DFT results

rev-vdW-DF2 predicts that the dissociation of adsorbed SiFCH3 into adsorbed CH3 and SiF on the Si-terminated CoSi2(111) surface has a C-Si distance in the transition state (breaking bond) of 2.28 Å, a magnitude of the transition state's imaginary frequency (rigid slab) of 244 cm-1, a net Bader charge on the adsorbate in the transition state of -0.18 e and a zero-point correction to the forward barrier of -0.05 eV. rev-vdW-DF2 predicts that *SiF3CH3 → *CH3 + *SiF3 on the Si-terminated (112) facet of tetragonal-phase MoSi2 has a C-Si distance in the transition state (breaking bond) of 2.23 Å, a magnitude of the transition state's imaginary frequency (rigid slab) of 392 cm-1, a net Bader charge on the adsorbate in the transition state of -0.33 e and a zero-point correction to the forward barrier of -0.05 eV. rev-vdW-DF2 predicts that the reaction SiI3CH2CHCH2* → CH2CHCH2* + SiI3* on Si-terminated IrSi(011) (axes b < a < c) has a C-Si distance in the transition state (breaking bond) of 2.48 Å, a magnitude of the transition state's imaginary frequency (rigid slab) of 228 cm-1, a net Bader charge on the adsorbate in the transition state of -0.81 e and a zero-point correction to the forward barrier of -0.05 eV. rev-vdW-DF2 gives the reaction SiF2CH3* → CH3* + SiF2* on Co/Si-terminated CoSi(100) a C-Si distance in the transition state (breaking bond) of 2.17 Å, a magnitude of the transition state's imaginary frequency (rigid slab) of 191 cm-1, a net Bader charge on the adsorbate in the transition state of -0.19 e and a zero-point correction to the forward barrier of -0.04 eV. rev-vdW-DF2 gives the transfer of SiH3 from adsorbed cyclo[C(CH3)(SiH3)CHCHCHCH] to the Si-terminated (011) face of PtSi (axis order b < a < c) to leave an adsorbed MeCp ligand a C-Si distance in the transition state (breaking bond) of 2.47 Å, a magnitude of the transition state's imaginary frequency (rigid slab) of 324 cm-1, a net Bader charge on the adsorbate in the transition state of -0.75 e and a zero-point correction to the forward barrier of -0.09 eV. rev-vdW-DF2 gives the reaction SiHCH3* → CH3* + SiH* on Si-terminated TaSi2(10-12) a C-Si distance in the transition state (breaking bond) of 2.44 Å, a magnitude of the transition state's imaginary frequency (rigid slab) of 148 cm-1, a net Bader charge on the adsorbate in the transition state of -0.38 e and a zero-point correction to the forward barrier of -0.03 eV. rev-vdW-DF2 gives SiH(CH3)2(a) → SiHCH3(a) + CH3(a) on the copper (111) surface a C-Si distance in the transition state (breaking bond) of 2.80 Å, a magnitude of the transition state's imaginary frequency (rigid slab) of 117 cm-1, a net Bader charge on the adsorbate in the transition state of 0.00 e and a zero-point correction to the forward barrier of -0.05 eV. rev-vdW-DF2 predicts that the dissociation of adsorbed SiBrCH3 into adsorbed CH3 and SiBr on the Si-terminated NbSi2(10-12) surface has a C-Si distance in the transition state (breaking bond) of 2.23 Å, a magnitude of the transition state's imaginary frequency (rigid slab) of 246 cm-1, a net Bader charge on the adsorbate in the transition state of -0.38 e and a zero-point correction to the forward barrier of -0.04 eV. rev-vdW-DF2 gives the reaction cyclo[C(CH3)(SiH2)CHCHCHCH]* → (MeCp)* + SiH2* on Sc/Si-terminated ScSi(010) (axes c < a < b) a C-Si distance in the transition state (breaking bond) of 2.48 Å, a magnitude of the transition state's imaginary frequency (rigid slab) of 183 cm-1, a net Bader charge on the adsorbate in the transition state of -1.03 e and a zero-point correction to the forward barrier of -0.04 eV. rev-vdW-DF2 predicts that the reaction Si(CH3)3* → Si(CH3)2* + CH3* on Ni(111) has a C-Si distance in the transition state (breaking bond) of 2.34 Å, a magnitude of the transition state's imaginary frequency (rigid slab) of 153 cm-1, a net Bader charge on the adsorbate in the transition state of 0.28 e and a zero-point correction to the forward barrier of -0.04 eV. rev-vdW-DF2 predicts that the surface reaction SiH2CH3(a) → CH3(a) + SiH2(a) over Ni-terminated Ni2Si(100) (δ phase, axes b < a < c) has a C-Si distance in the transition state (breaking bond) of 2.79 Å, a magnitude of the transition state's imaginary frequency (rigid slab) of 124 cm-1, a net Bader charge on the adsorbate in the transition state of 0.13 e and a zero-point correction to the forward barrier of -0.05 eV. rev-vdW-DF2 predicts that the reaction SiH2CH3* → CH3* + SiH2* on Mo(110) has a C-Si distance in the transition state (breaking bond) of 2.35 Å, a magnitude of the transition state's imaginary frequency (rigid slab) of 205 cm-1, a net Bader charge on the adsorbate in the transition state of -0.64 e and a zero-point correction to the forward barrier of -0.03 eV. rev-vdW-DF2 gives the surface reaction cyclo[C(CH2CH3)(SiI2)CHCHCHCH](ads) → EtCp(ads) + SiI2(ads) on Ru/Si-terminated RuSi(110) (CsCl structure) a C-Si distance in the transition state (breaking bond) of 2.99 Å, a magnitude of the transition state's imaginary frequency (rigid slab) of 109 cm-1, a net Bader charge on the adsorbate in the transition state of -0.06 e and a zero-point correction to the forward barrier of -0.05 eV. rev-vdW-DF2 gives the reaction cyclo[C(CH2CH3)(SiH2)CHCHCHCH]* → (EtCp)* + SiH2* on Ni/Si-terminated NiSi(010) (axes b < a < c) a C-Si distance in the transition state (breaking bond) of 2.58 Å, a magnitude of the transition state's imaginary frequency (rigid slab) of 212 cm-1, a net Bader charge on the adsorbate in the transition state of -1.30 e and a zero-point correction to the forward barrier of -0.07 eV. rev-vdW-DF2 gives the reaction cyclo[C(CH2CH3)(SiI3)CHCHCHCH]* → (EtCp)* + SiI3* on Si-terminated NiSi2(111) a C-Si distance in the transition state (breaking bond) of 2.74 Å, a magnitude of the transition state's imaginary frequency (rigid slab) of 99 cm-1, a net Bader charge on the adsorbate in the transition state of -1.05 e and a zero-point correction to the forward barrier of -0.06 eV. rev-vdW-DF2 gives SiC* → C* + Si* on Al/Rh-terminated RhAl(110) (remark: the saddle has no imaginary mode on a rigid slab) a C-Si distance in the transition state (breaking bond) of 2.85 Å, a net Bader charge on the adsorbate in the transition state of -1.19 e and a zero-point correction to the forward barrier of -0.02 eV. rev-vdW-DF2 gives the surface reaction SiH2CH3(ad) → CH3(ad) + SiH2(ad) on Si-terminated TiSi2(021) (C49 phase, axis order a < c < b) a C-Si distance in the transition state (breaking bond) of 2.15 Å, a magnitude of the transition state's imaginary frequency (rigid slab) of 240 cm-1, a net Bader charge on the adsorbate in the transition state of -0.51 e and a zero-point correction to the forward barrier of -0.06 eV. rev-vdW-DF2 predicts that SiCl(CH3)3(a) → SiCl(CH3)2(a) + CH3(a) on the iridium (111) surface (remark: a lower path, on which other bonds change too, may exist) has a C-Si distance in the transition state (breaking bond) of 2.81 Å, a magnitude of the transition state's imaginary frequency (rigid slab) of 65 cm-1, a net Bader charge on the adsorbate in the transition state of 0.21 e and a zero-point correction to the forward barrier of -0.07 eV.